Calculated properties

* SnPd3Sc2 (P-3m1, no. 164): r2SCAN meta-GGA mean Bader charge (Sc) 1.62 e, mean Bader charge (Pd) -1.13 e, mean Bader charge (Sn) 0.13 e
* Ga2ZnNiSr2 (Ibam, no. 72): r2SCAN meta-GGA mean Bader basin volume (Sr) 22.5 Å³, mean Bader basin volume (Ni) 17.2 Å³, mean Bader basin volume (Zn) 18.7 Å³, mean Bader basin volume (Ga) 30.0 Å³
* GaCr8Ta3 (P3m1, no. 156): r2SCAN meta-GGA shear modulus 90.9 GPa, Young's modulus 242 GPa, Poisson ratio 0.33, density 10.6 g/cm³, hydrostatic bulk modulus 244 GPa, universal anisotropy index 0.11
* RbCuPaSe3 (Cmcm): r2SCAN+rVV10 electron effective mass 6.00 m_e
* Ag2P2O7 (C2/m): HSE06 hybrid DFT sizes of the largest moments within atomic spheres (Ag) 0.55 μB
* Cd4Ca5Sr (P4/mmm, no. 123): r2SCAN meta-GGA theoretical band gap 0.00 eV
* BeGdCsS3 (Cmcm, no. 63): r2SCAN+rVV10 electron density of states mass 0.94 m_e, effective density of conduction states at 300 K 2.3e+19 per cm³, distance to the next conduction band of its spin 0.14 eV, hole mass 1.1 m_e, hole density of states mass 2.2 m_e, effective density of valence states at 300 K 8.5e+19 per cm³
* ScGe3Te6 (P21/m, no. 11): r2SCAN+rVV10 theoretical band gap 0.00 eV
* Pd3Ti3Ge2Si (P-62m, no. 189): r2SCAN meta-GGA nearest neighbours (Pd–Si) 2.47 Å, nearest neighbours (Pd–Ge) 2.50 Å, nearest neighbours (Ti–Si) 2.69 Å
* Be2KPH2 (Cmcm, no. 63): r2SCAN shifted to the HSE06 gap refractive index at 589 nm (along a) 2.07, refractive index at 589 nm (along b) 2.17, refractive index at 589 nm (along c) 2.19
* Zn8Au2Pd (Imm2, no. 44): r2SCAN meta-GGA mean Bader charge (Pd) -0.75 e, mean Bader charge (Au) -0.92 e, mean Bader charge (Zn) 0.32 e
* InCdTmCl6 (P-31c, no. 163): r2SCAN+rVV10 shifted to the HSE06 gap refractive index at long wavelengths 1.85, electronic permittivity 3.40, refractive index at 589 nm 1.90, birefringence at long wavelengths 0.002, birefringence at 589 nm 0.000, Abbe number 23
* SnZn2Ir4Mg (P4/mmm, no. 123): r2SCAN meta-GGA formation energy -0.28 eV/atom
* La5Os2O12 (C2/m): r2SCAN meta-GGA mean Bader charge (La) 2.15 e, mean Bader charge (Os) 2.06 e, mean Bader charge (O) -1.24 e
* Ge2S3 (Pnma, no. 62): r2SCAN + SOC valence spin splitting 0.00 meV, valence spin splitting coefficient α 0.00 eV Å, conduction spin splitting 0.00 meV, conduction spin splitting coefficient α 0.00 eV Å
* Zr5Pd (Cmmm): r2SCAN meta-GGA interband ε2 (3 eV) 14, interband ε2 (5 eV) 10
* Ho3Na3TeS8 (R-3m, no. 166): r2SCAN meta-GGA volume 23.8 Å³/atom
* PbAg2SrCl6 (R-3, no. 148): r2SCAN+rVV10 electron effective mass 0.79 m_e
* AgPdHf4 (P4/mmm, no. 123): r2SCAN meta-GGA formation energy -0.31 eV/atom
* Ni2Co7Sc3 (R-3m, no. 166): r2SCAN meta-GGA resistivity times mean free path along worst axis 13.3 ×10⁻¹⁶ Ω m², spin polarisation of current 44 %
* Cs4Ag2SbP (Amm2), 121Sb Mössbauer spectrum: r2SCAN+rVV10 isomer shift against InSb (Sb) 1.12 mm/s, quadrupole coupling (Sb) 4.76 mm/s, field gradient Vzz (Sb) -10.9 ×10²¹ V/m², field gradient's asymmetry (Sb) 0.12
* HAsTeO5 (P21/c): r2SCAN+rVV10 hole mass (at 9° from the normal to the bc plane) 1.3 m_e, hole mass (along b) 3.1 m_e, hole mass (at 9° from c) 12 m_e
* VNi14Si (P4/mmm): r2SCAN meta-GGA volume 10.6 Å³/atom
* H4O5S (P21/c, no. 14): r2SCAN+rVV10 bulk over shear modulus 2.12, longitudinal sound speed 4.22 km/s, transverse sound speed 2.27 km/s, mean sound speed 2.54 km/s, Debye temperature 360 K, minimum lattice thermal conductivity 1.1 W/(m K)